Simulation summary

formula  theory  remark  result
tetragonal Pt$_2$Si(100)/monoclinic Ga$_4$GeO$_8$(20$\bar{1}$) interface  r2SCAN+rVV10  this method failed a lab check: work of separation  ideal work of separation 0.52 J/m^2
orthorhombic SrHfO$_3$(010)/cubic GeTe(100) interface  r2SCAN+rVV10  -  ideal work of separation 0.95 J/m^2; minimum interfacial distance 1.95 Å; interface dipole potential -1.20 eV
Tl(0001) deposited on Na$_2$O(110)  r2SCAN+rVV10  this method failed a lab check: a work of adhesion's change between two substrates  ideal work of separation 0.72 J/m^2; work of adhesion W$_{ad}$ (at most 2γ_metal) 0.72 J/m^2; Young contact angle θ$_Y$ 57 °
Li(110) deposited on N-terminated Ta$_2$N($\bar{1}$2$\bar{1}$1)  r2SCAN+rVV10  -  ideal work of separation 2.34 J/m^2; work of adhesion W$_{ad}$ (at most 2γ_metal) 1.10 J/m^2; Young contact angle θ$_Y$ 0 °; separation between the metal and substrate slabs 1.12 Å
cubic LaMg(110)/hexagonal YCuO$_2$(11$\bar{2}$0) interface  r2SCAN+rVV10  this method failed a lab check: work of separation  ideal work of separation 1.57 J/m^2
P4/mbm Nb3B2(100) on Im-3m Cr(110)  r2SCAN+rVV10  -  ideal work of separation 4.33 J/m^2; minimum interfacial distance 2.10 Å; work function of Nb$_3$B$_2$ minus that of Cr -0.24 eV
orthorhombic InBr(110)/tetragonal SrAu$_2$O$_4$(112) interface  r2SCAN+rVV10  -  ideal work of separation 1.77 J/m^2; minimum interfacial distance 2.02 Å; interface dipole potential -1.64 eV
Pbam PbZrO3(001) on P63/mmc MgMoN2(10-12)  r2SCAN+rVV10  -  ideal work of separation 2.08 J/m^2; minimum interfacial distance 1.97 Å; interface dipole potential -0.95 eV